DFT results

unsupported defect-free monolayer hexagonal BN carrying a single selenium atom
functional: transition-state theory on r²SCAN+rVV10
remark: not checked against measurements; bonds of the sheet break open; the atom probably desorbs more easily than it passes; rough, by a factor of ten or more; no tunnelling
common logarithm of the rate per second of passage over the barrier through the sheet, from where it lands, at 25 °C: -120.6
log10 of the prefactor for crossing the barrier through the sheet in s⁻¹ (from where it lands, 25 °C): 11.5
common logarithm of the rate per second of passage over the barrier through the sheet, from where it lands, at 400 °C: -47.0
log10 of the prefactor for crossing the barrier through the sheet in s⁻¹ (from where it lands, 400 °C): 11.5

one H2S molecule on free-standing monolayer h-BN with a four-atom hole (one N and its three neighbours) whose 6 rim atoms are replaced by O
functional: transition-state theory on r²SCAN+rVV10
remark: not checked against measurements; rough, by a factor of ten or more; no tunnelling
per-pore rate of crossing the membrane barrier as log₁₀(r/s⁻¹), from the free gas at 25 °C and 1 bar: -35.3
base-10 logarithm of the per-pore translocation prefactor in s⁻¹ from the gas phase at 1 bar and 25 °C: 2.3
per-pore rate of crossing the membrane barrier as log₁₀(r/s⁻¹), from the free gas at 400 °C and 1 bar: -13.2
base-10 logarithm of the per-pore translocation prefactor in s⁻¹ from the gas phase at 1 bar and 400 °C: 3.4

one Ne atom on free-standing monolayer 1T-HfS2 with one S vacancy in the upper face
functional: transition-state theory on rev-vdW-DF2 on r²SCAN+rVV10 geometries
remark: not checked against measurements; rough, by a factor of ten or more; no tunnelling
per-pore rate of crossing the membrane barrier as log₁₀(r/s⁻¹), from the free gas at 25 °C and 1 bar: -53.4
per-pore rate of crossing the membrane barrier as log₁₀(r/s⁻¹), from the free gas at 400 °C and 1 bar: -20.3

HCl/porous graphene (one molecule, free-standing sheet, one C6 ring removed, 6 rim atoms with one H each)
functional: transition-state theory on HSE06-D3(BJ) on r²SCAN+rVV10 geometries
remark: not checked against measurements; rough, by a factor of ten or more; no tunnelling
per-pore rate of crossing the membrane barrier as log₁₀(r/s⁻¹), from the free gas at 25 °C and 1 bar: -37.7
per-pore rate of crossing the membrane barrier as log₁₀(r/s⁻¹), from the free gas at 400 °C and 1 bar: -14.1

one He atom on defective freestanding ML h-BN (single V_N), the relaxed defect's two sides differ, and one is called the upper
functional: transition-state theory on rev-vdW-DF2 on r²SCAN+rVV10 geometries
remark: not checked against measurements; rough, by a factor of ten or more; no tunnelling
per-pore rate of crossing the membrane barrier as log₁₀(r/s⁻¹), from the free gas at 25 °C and 1 bar: -55.5
per-pore rate of crossing the membrane barrier as log₁₀(r/s⁻¹), from the free gas at 400 °C and 1 bar: -20.9

one He atom on free-standing pristine monolayer 1T-HfS2
functional: transition-state theory on r²SCAN+rVV10
remark: not checked against measurements; bonds of the sheet break open; rough, by a factor of ten or more; no tunnelling
per-pore rate of crossing the membrane barrier as log₁₀(r/s⁻¹), from the free gas at 25 °C and 1 bar: -53.1
base-10 logarithm of the per-pore translocation prefactor in s⁻¹ from the gas phase at 1 bar and 25 °C: 5.9
per-pore rate of crossing the membrane barrier as log₁₀(r/s⁻¹), from the free gas at 400 °C and 1 bar: -19.8
base-10 logarithm of the per-pore translocation prefactor in s⁻¹ from the gas phase at 1 bar and 400 °C: 6.4

one Xe atom on free-standing monolayer h-BN with a four-atom hole (one N and its three neighbours) whose 6 rim atoms are replaced by O
functional: transition-state theory on r²SCAN+rVV10
remark: not checked against measurements; rough, by a factor of ten or more; no tunnelling
per-pore rate of crossing the membrane barrier as log₁₀(r/s⁻¹), from the free gas at 25 °C and 1 bar: -48.8
base-10 logarithm of the per-pore translocation prefactor in s⁻¹ from the gas phase at 1 bar and 25 °C: 5.2
per-pore rate of crossing the membrane barrier as log₁₀(r/s⁻¹), from the free gas at 400 °C and 1 bar: -18.5
base-10 logarithm of the per-pore translocation prefactor in s⁻¹ from the gas phase at 1 bar and 400 °C: 5.4

one Cl atom on free-standing graphene with a six-atom hole (one ring) whose 6 rim atoms are replaced by N
functional: transition-state theory on r²SCAN+rVV10
remark: not checked against measurements; rough, by a factor of ten or more; no tunnelling
common logarithm of the rate per second of passage over the barrier through the sheet, from where it lands, at 25 °C: 1.6
log10 of the prefactor for crossing the barrier through the sheet in s⁻¹ (from where it lands, 25 °C): 11.9
common logarithm of the rate per second of passage over the barrier through the sheet, from where it lands, at 400 °C: 7.4
log10 of the prefactor for crossing the barrier through the sheet in s⁻¹ (from where it lands, 400 °C): 11.9

one CO molecule on free-standing pristine hexagonal bilayer SiO2
functional: transition-state theory on rev-vdW-DF2 on r²SCAN+rVV10 geometries
remark: not checked against measurements; rough, by a factor of ten or more; no tunnelling
per-pore rate of crossing the membrane barrier as log₁₀(r/s⁻¹), from the free gas at 25 °C and 1 bar: -9.2
per-pore rate of crossing the membrane barrier as log₁₀(r/s⁻¹), from the free gas at 400 °C and 1 bar: -1.3

one Ar atom on free-standing pristine monolayer 1H-WS2
functional: transition-state theory on rev-vdW-DF2 on r²SCAN+rVV10 geometries
remark: not checked against measurements; rough, by a factor of ten or more; no tunnelling
per-pore rate of crossing the membrane barrier as log₁₀(r/s⁻¹), from the free gas at 25 °C and 1 bar: -228.9
per-pore rate of crossing the membrane barrier as log₁₀(r/s⁻¹), from the free gas at 400 °C and 1 bar: -98.4

one He atom on a free-standing trigonal prismatic (1H) WS₂ monolayer with one top-plane S atom removed
functional: transition-state theory on RPBE-D3(0) on r²SCAN+rVV10 geometries
remark: not checked against measurements; rough, by a factor of ten or more; no tunnelling
per-pore rate of crossing the membrane barrier as log₁₀(r/s⁻¹), from the free gas at 25 °C and 1 bar: -93.8
per-pore rate of crossing the membrane barrier as log₁₀(r/s⁻¹), from the free gas at 400 °C and 1 bar: -37.9

one S atom on defective freestanding ML h-BN (single V_N), the relaxed defect's two sides differ, and one is called the upper
functional: transition-state theory on r²SCAN+rVV10
remark: not checked against measurements; only between two bound sites, not for getting free; leaving the opening costs more; rough, by a factor of ten or more; no tunnelling
log10 of the rate of crossing the barrier through the sheet in s⁻¹ (from where it lands from above, 25 °C): -18.9
log10 of the prefactor for crossing the barrier through the sheet in s⁻¹ (from where it lands from above, 25 °C): 12.4
log10 of the rate of crossing the barrier through the sheet in s⁻¹ (from where it lands from above, 400 °C): -1.3
log10 of the prefactor for crossing the barrier through the sheet in s⁻¹ (from where it lands from above, 400 °C): 12.5